Calculated properties

Task: estimate the r2SCAN+rVV10 result for Li/1H-MoSe2 free-standing monolayer with one Se2 double vacancy, both Se atoms of a column removed (one Li atom) (remark: this method missed its lab check).
Answer: binding strength at the deepest site, measured from the isolated atom (positive if bound) 2.45 eV, saddle-point energy for permeation relative to the free atom 1.30 eV, energy change on moving one Li atom from the bulk to its most stable site -0.83 eV, relative energy of the pass-through transition state (zero: Li atom in its bulk) 2.92 eV, most favourable site energy, adatom on the perfect sheet taken as zero -0.86 eV and transition-state energy for passing through the sheet, relative to an adatom on the pristine sheet 2.89 eV

Task: estimate the rev-vdW-DF2 on r2SCAN+rVV10 geometries result for V/1H-WS2 free-standing monolayer with one S2 double vacancy, both S atoms of a column removed (one V atom) (remark: the same calculation in r2SCAN+rVV10 missed its lab check).
Answer: binding strength at the deepest site, measured from the isolated atom (positive if bound) 3.79 eV, saddle-point energy for permeation relative to the free atom -0.84 eV, most favourable site energy, adatom on the perfect sheet taken as zero -1.59 eV and transition-state energy for passing through the sheet, relative to an adatom on the pristine sheet 1.37 eV

Task: estimate the HSE06+rVV10 on r2SCAN+rVV10 geometries result for lone Ca adatom on a suspended h-BN sheet, one layer thick, with a tetravacancy of one N and its three neighbours, its 6 edge atoms replaced by O (remark: the same calculation in r2SCAN+rVV10 missed its lab check).
Answer: binding strength at the deepest site, measured from the isolated atom (positive if bound) 1.14 eV and most favourable site energy, adatom on the perfect sheet taken as zero -0.92 eV

Task: estimate the RPBE on r2SCAN+rVV10 geometries result for one indium atom on free-standing monolayer 1H-MoSe2 with a vacancy of one molybdenum and three of its selenium neighbours (cut from the upper face) (remark: the same calculation in r2SCAN+rVV10 missed its lab check).
Answer: binding strength at the deepest site, measured from the isolated atom (positive if bound) 1.80 eV, saddle-point energy for permeation relative to the free atom -1.37 eV, most favourable site energy, adatom on the perfect sheet taken as zero -1.32 eV and transition-state energy for passing through the sheet, relative to an adatom on the pristine sheet -0.89 eV

Q: What does rev-vdW-DF2 on r2SCAN+rVV10 geometries give for single K atom on free-standing monolayer 1H-MoS2 with one S of the top layer substituted by O (remark: the same calculation in r2SCAN+rVV10 missed its lab check)?
A: The binding strength at the deepest site, measured from the isolated atom (positive if bound) is 2.07 eV, the saddle-point energy for permeation relative to the free atom is 7.89 eV, the most favourable site energy, adatom on the perfect sheet taken as zero is -0.45 eV and the transition-state energy for passing through the sheet, relative to an adatom on the pristine sheet is 9.50 eV.

Q: What does RPBE on rescaled r2SCAN geometries give for the Cu_Al + H_i defect complex in Al (#225) (108-site supercell) (remark: not checked against measurements; takes r2SCAN's k-mesh correction, which is too large for this functional)?
A: The binding energy Eb in the most energetically favorable arrangement identified (positive values indicate attraction) is 0.039 eV.

Q: What does r2SCAN+rVV10 give for one Cu atom on free-standing pristine monolayer 1H-MoS2, at 2% biaxial tension (remark: this method missed its lab check)?
A: The binding strength at the deepest site, measured from the isolated atom (positive if bound) is 1.95 eV, the saddle-point energy for permeation relative to the free atom is 1.27 eV, the energy change on moving one Cu atom from the bulk to its most stable site is 2.19 eV and the relative energy of the pass-through transition state (zero: Cu atom in its bulk) is 5.40 eV.

Q: What does r2SCAN+rVV10 give for one yttrium atom on an unsupported 1H-MoS2 monolayer with two neighbouring sulfur vacancies on the upper side (remark: this method missed its lab check; a site away from the opening is lower)?
A: The binding strength at the deepest site, measured from the isolated atom (positive if bound) is 6.13 eV, the energy change on moving one Y atom from the bulk to its most stable site is -1.79 eV and the most favourable site energy, adatom on the perfect sheet taken as zero is -3.49 eV.

Task: estimate the HSE06+rVV10 on r2SCAN+rVV10 geometries result for Sb (single atom) / free-standing pristine 1L 1H-WSe2 (remark: the same calculation in r2SCAN+rVV10 missed its lab check).
Answer: binding strength at the deepest site, measured from the isolated atom (positive if bound) 0.31 eV and saddle-point energy for permeation relative to the free atom 4.85 eV

Task: estimate the RPBE on r2SCAN+rVV10 geometries result for one Ru atom on free-standing monolayer 1T-HfSe2 with one Se vacancy in the upper face (remark: the same calculation in r2SCAN+rVV10 missed its lab check; may not be converged).
Answer: binding strength at the deepest site, measured from the isolated atom (positive if bound) 4.69 eV, saddle-point energy for permeation relative to the free atom -3.39 eV, most favourable site energy, adatom on the perfect sheet taken as zero -0.83 eV and transition-state energy for passing through the sheet, relative to an adatom on the pristine sheet 0.48 eV

Task: estimate the r2SCAN+rVV10 result for lone cesium adatom on suspended monolayer graphene with a subnanometre pore of one missing C6 ring, its 6 rim atoms replaced by nitrogen (remark: this method missed its lab check).
Answer: binding strength at the deepest site, measured from the isolated atom (positive if bound) 4.52 eV, saddle-point energy for permeation relative to the free atom -3.95 eV, energy change on moving one Cs atom from the bulk to its most stable site -3.74 eV, relative energy of the pass-through transition state (zero: Cs atom in its bulk) -3.17 eV, most favourable site energy, adatom on the perfect sheet taken as zero -2.77 eV and transition-state energy for passing through the sheet, relative to an adatom on the pristine sheet -2.20 eV

Task: estimate the rev-vdW-DF2 on r2SCAN+rVV10 geometries result for single Sb atom on freestanding pristine monolayer 1T-SnS2 (remark: the same calculation in r2SCAN+rVV10 missed its lab check; may not be converged).
Answer: binding strength at the deepest site, measured from the isolated atom (positive if bound) 1.44 eV and saddle-point energy for permeation relative to the free atom 1.47 eV

Task: estimate the r2SCAN+rVV10 result for single Rh atom on free-standing graphene with a C monovacancy (remark: this method missed its lab check).
Answer: binding strength at the deepest site, measured from the isolated atom (positive if bound) 8.13 eV, saddle-point energy for permeation relative to the free atom -4.35 eV, energy change on moving one Rh atom from the bulk to its most stable site -2.34 eV, relative energy of the pass-through transition state (zero: Rh atom in its bulk) 1.43 eV, most favourable site energy, adatom on the perfect sheet taken as zero -6.73 eV and transition-state energy for passing through the sheet, relative to an adatom on the pristine sheet -2.96 eV

Task: estimate the RPBE on r2SCAN+rVV10 geometries result for isolated Ru atom on defective free-standing ML GaSe (one V_Se, upper face) (remark: the same calculation in r2SCAN+rVV10 missed its lab check).
Answer: binding strength at the deepest site, measured from the isolated atom (positive if bound) 6.14 eV and most favourable site energy, adatom on the perfect sheet taken as zero -5.02 eV

Task: estimate the rev-vdW-DF2 on r2SCAN+rVV10 geometries result for single Re atom on freestanding pristine monolayer 1T-HfS2 (remark: the same calculation in r2SCAN+rVV10 missed its lab check; may not be converged; a second code binds it more weakly).
Answer: binding strength at the deepest site, measured from the isolated atom (positive if bound) 4.29 eV and saddle-point energy for permeation relative to the free atom -2.61 eV

Q: What does RPBE on r2SCAN+rVV10 geometries give for Rh adatom on a free-standing 1H-WS2 monolayer containing a single top-layer S vacancy (remark: the same calculation in r2SCAN+rVV10 missed its lab check)?
A: The binding strength at the deepest site, measured from the isolated atom (positive if bound) is 3.91 eV, the saddle-point energy for permeation relative to the free atom is 1.83 eV, the most favourable site energy, adatom on the perfect sheet taken as zero is -1.87 eV and the transition-state energy for passing through the sheet, relative to an adatom on the pristine sheet is 3.88 eV.

Task: estimate the rev-vdW-DF2 on r2SCAN+rVV10 geometries result for 1T-HfSe2 monolayer, free-standing, with adjacent upper-face and lower-face Se vacancies at minimum separation and one K atom (remark: the same calculation in r2SCAN+rVV10 missed its lab check; the empty opening is metastable).
Answer: binding strength at the deepest site, measured from the isolated atom (positive if bound) 2.22 eV, saddle-point energy for permeation relative to the free atom -0.12 eV, most favourable site energy, adatom on the perfect sheet taken as zero 0.28 eV and transition-state energy for passing through the sheet, relative to an adatom on the pristine sheet 2.37 eV

Task: estimate the RPBE on r2SCAN+rVV10 geometries result for one Mg atom on free-standing monolayer GaSe with one Se vacancy in the upper face (remark: the same calculation in r2SCAN+rVV10 missed its lab check).
Answer: binding strength at the deepest site, measured from the isolated atom (positive if bound) 1.07 eV, saddle-point energy for permeation relative to the free atom 0.39 eV, most favourable site energy, adatom on the perfect sheet taken as zero -1.14 eV and transition-state energy for passing through the sheet, relative to an adatom on the pristine sheet 0.32 eV

Task: estimate the r2SCAN result for the Al_Ir + N_i defect complex in Ir (#225) (108-site supercell, 1.79 Å apart, sharing no host neighbours, N beside 3 Ir) (remark: not checked against measurements; the interaction reaches far, so further shells and periodic images may matter).
Answer: binding energy Eb (positive values indicate an attractive interaction) 0.527 eV

Task: estimate the RPBE on r2SCAN+rVV10 geometries result for Cr on free-standing graphene with an N_4 divacancy (N substituting rim carbons) (remark: the same calculation in r2SCAN+rVV10 missed its lab check).
Answer: binding strength at the deepest site, measured from the isolated atom (positive if bound) 5.91 eV and most favourable site energy, adatom on the perfect sheet taken as zero -5.95 eV

Q: What does r2SCAN+rVV10 on rev-vdW-DF2 geometries give for Zn (single atom) / free-standing pristine 1L 1H-NbS2 (remark: this method missed its lab check; noisy, as this method makes the sheet falsely magnetic)?
A: The binding strength at the deepest site, measured from the isolated atom (positive if bound) is 1.24 eV and the saddle-point energy for permeation relative to the free atom is 2.06 eV.

Task: estimate the RPBE on r2SCAN+rVV10 geometries result for single Li atom on free-standing graphene with a C monovacancy (remark: the same calculation in r2SCAN+rVV10 missed its lab check).
Answer: binding strength at the deepest site, measured from the isolated atom (positive if bound) 2.59 eV, saddle-point energy for permeation relative to the free atom 0.16 eV, most favourable site energy, adatom on the perfect sheet taken as zero -1.56 eV and transition-state energy for passing through the sheet, relative to an adatom on the pristine sheet 1.19 eV

Task: estimate the RPBE on r2SCAN+rVV10 geometries result for single Zn atom on freestanding pristine monolayer 1T-ZrS2 (remark: the same calculation in r2SCAN+rVV10 missed its lab check; may not be converged).
Answer: binding strength at the deepest site, measured from the isolated atom (positive if bound) -0.39 eV and saddle-point energy for permeation relative to the free atom 2.93 eV

Task: estimate the RPBE-D3(0) on r2SCAN+rVV10 geometries result for a single chlorine atom on a pristine suspended single-layer 1H-WS2 membrane (remark: barely checked against measurements).
Answer: energy released on binding the free atom at its most stable site 0.85 eV and energy relative to ½ Cl2 (at its deepest site) 0.45 eV